Calculations on the band of the antisymmetric Ge-H stretch of GeH2 bonded to Ge (one mode per cell) at the reacting site after the step Ge2H6(g) → Ge2H5* + H* (at neighbouring atoms of two dimers in one row (bare Si and bare Si)) on (2×1) reconstruction of clean Si(001) (2.4 nm² cell) with r2SCAN+rVV10 (remark: the product may have lower forms) yield a harmonic wavenumber of 2170 cm-1, an anharmonic wavenumber (Morse estimate) of 2094 cm-1 and a harmonic wavenumber with D in place of H of 1548 cm-1.